Crystal; Space group; Case; Functional; Remark; Result
θ-TaN(0001), with a full layer of NH in the places of the next N; -; "reaction N-Ta(NMe2)4* + N → N-Ta(NMe2)3(NMeCH2)* + NH (hydrogen abstraction by a radical; following N-H* + Ta(NMe2)5 → N-Ta(NMe2)4* + HNMe2; the grafted Ta is bonded to one N of the surface), 0.89 nm² cell"; r2SCAN+rVV10; "not checked against measurements; its electronic state is in doubt"; "adsorption energy before reaction (negative if bound) -0.25 eV; reaction energy (from the separated reactants to the separated products) 0.15 eV; reaction energy (from the separated reactants to the adsorbed products, before desorption) -0.71 eV; desorption energy of the gaseous product 0.86 eV"
ordered Hf0.5Zr0.5O2; P-1; rhodium substitutional on zirconium, ordered phase of the alloy; HSE; this charge state isn't settled; "distance from the Rh atom to its nearest neighbour, O (charge -5) 1.96 Å; displacement of the Rh atom from the lattice site (charge -5) 1.32 Å"
pyridine adsorbed on 4H-SiC(000-1), with one H on each top C atom; -; intact molecule, surface coverage 1.02 nm^-2; r2SCAN+rVV10; not checked against measurements; adsorption energy (negative if bound) -0.40 eV
reaction Ru(Cp)* → Ru(cyclo[CCHCHCHCH])* + H* on Ru(0001) precovered with 3.9 O per nm²; -; periodic surface cell of 1.02 square nanometres; harmonic transition-state theory on RPBE//rev-vdW-DF2; an adsorbate's ring lies on the surface, and has nearly left its metal; log10 of the backward rate constant in s⁻¹ (300 °C, per site at unit coverages) 13.1
Al3Ir; P63/mmc; unsupported (0001) film with a thickness of 0.77 nm, made, 6 atomic layers thick, Al outermost and Al/Ir second on each side, 1.32 Å apart before relaxation, current in the [11-20] direction at 300 K; PBEsol + non-self-consistent spin-orbit coupling on rescaled r2SCAN geometries; "not checked against measurements; run without spin, though it may be magnetic"; "ballistic conductance per width 6.47 G₀/nm; ballistic conductance per cross-sectional area 0.648 ×10¹⁵ S/m²; ratio to the bulk's ballistic conductance per area 2.43; ratio to the bulk's conductivity (at the same constant relaxation time) 2.04"
amorphous SiO2 surface with 4.1 fluorine atoms per square nanometer; -; "etch step (*O)2SiF2 + HF(g) + NH3(g) → (*O)SiF3 + *OH + NH3(g) (HF breaking the Si-O back bond, with NH3 as the proton's relay; once the site has reacted with 1 HF), Si site with initial bond lengths Si-F 1.56, 1.57 Å and Si-O 1.60, 1.60 Å, breaking the 1.60 Å bond, 1.45 nm² cell"; r2SCAN+rVV10; "this method missed its lab check on barriers; one patch of a glass that a learned potential made; one site of one small amorphous model; the surface is metastable, as it has a lower form"; "activation barrier (from an intermediate) 0.32 eV; transition-state energy (relative to the separated reactants) -1.23 eV; reverse barrier (from an intermediate) 0.42 eV; overall barrier (largest rise from any state to a later one, desorption included) 0.92 eV"
near-interface As dangling bond back-bonded to one Al, one Ga and one In in Al2O3/As-terminated In0.5Ga0.5As(001); -; 1.0 Å into the In0.5Ga0.5As from interface 2, the lower As-terminated (001) face of In0.5Ga0.5As against Al2O3, total charge 0, reaction: As-H + HCl → As-Cl + H2; r2SCAN+rVV10; "one path at one site in one model; an end point may not be fully relaxed; more than one step, with one saddle converged; the path dips below its end; not checked against measurements"; reverse barrier 0.78 eV
bixbyite In2O3; Ia-3; Bi on In's site, C2-symmetric In site, charge +2, no free-carrier scattering, 1e20 defects/cm³; r2SCAN + T-matrix and Boltzmann transport; "this method missed its lab check on dopants that give free carriers; the defect's scattering is probably a little low"; "lattice thermal conductivity at 300 K (free paths limited by boundaries to 20 nm) 3.54 W/(m K); lattice thermal conductivity at 300 K (free paths limited by boundaries to 100 nm) 5.84 W/(m K); lattice thermal conductivity at 300 K (free paths limited by boundaries to 1000 nm) 9.79 W/(m K)"
Cl/Si0.5Ge0.5(100)-(2×1) at a coverage of one Cl on each dimer atom; -; "etch step (*Ge)2SiCl2 → the surface without it + SiCl2(g) (SiCl2 leaving; once the site has reacted with 1 HCl), at the Si that starts bonded to Cl at 2.05, Cl at 2.07, Ge at 2.40 and Ge at 2.41 Å, whose 2.41 Å bond breaks, whose 2.40 Å bond breaks, 1.22 nm² cell"; r2SCAN+rVV10; "this method missed its lab check on desorption; includes the strain of a crowded layer; one random arrangement of the alloy"; "reaction energy (to the separated products) 2.52 eV; desorption energy of the gaseous product 0.76 eV"
N on Se's site beside N on Se's site across the layer in free-standing monolayer 2H-MoSe2; -; -; rev-vdW-DF2; not checked against measurements; binding energy (positive if they attract) (between neutral defects) 0.11 eV
gas-phase dipolar dissociation e⁻ + Zr(allyl)Cl3 → ZrCl3⁻ + allyl⁺ + e⁻; -; -; CCSD(T)//ωB97X-D3(BJ); "not checked against measurements; a ground state's spin is unsure"; thermochemical threshold energy at 0 K 9.42 eV
Si(111) capped by a monolayer of H, one on each topmost Si; -; "etch step (*Si)2SiBr2 + Br2(g) → (*Si)SiBr3 + *SiBr (Br2 breaking the Si-Si back bond; once the site has reacted with 1 HBr), in-plane supercell area: 1.15 nm2"; r2SCAN+rVV10; not checked against measurements; adsorption energy before reaction (negative if bound) -0.41 eV
intermediate in the aqueous cleavage of the Si-C bond of Si(OH)2-CH2 in the ring Si(OH)2CH2(SiH2CH2)2 (a cluster model of SiC or SiCO) by HF; -; "3 further explicit waters, etchant at 1 mol/L, associative path; at this point: adduct"; B3LYP-D4/C-PCM; -; "Si-C distance (bond to the leaving group) 1.890 Å; Si-F distance (new bond) 1.793 Å; angle between the new bond and the bond to the leaving group 91 degrees"
the reaction CH3NCCH* → CH2NCCH* + H* on Al/Cu-terminated θ-CuAl2(101); -; -; optB88-vdW//rev-vdW-DF2; not checked against measurements; reaction energy (each species adsorbed separately) 0.60 eV
amorphous HfO2 with 6.7 OH per 100 Å², then with 3.3 OH per 100 Å² replaced by Br; -; recoil ejection of Br from the surface, momentum imparted along the outward normal to Br lying 2.00 Å below the uppermost atom and held to the surface by 2 Br-Hf bonds, 1.19 nm² surface cell at 0 K; PBEsol on r2SCAN geometries; "not checked against measurements; a learned potential made the glass"; frozen-atom removal energy (to take neutral Br far away with every atom frozen) 5.27 eV
uncovered Cu2O (111) crystal face; -; etch step CF4(g) → CF3 (near the surface, with no covalent bond to it) + F (on 1 Cu), with the surface's Cu-Cu and Cu-Cu formed (CF4 breaking its C-F bond), lateral cell size: 1.24 nm²; HSE06-D3(BJ)//r2SCAN+rVV10; "not checked against measurements; its electronic state is in doubt; the surface is metastable, as it has a lower form"; "activation barrier (from the adsorbed state) 2.20 eV; transition-state energy (relative to the separated reactants) 2.02 eV; reverse barrier 0.10 eV; overall barrier (largest rise from any state to a later one) 2.20 eV"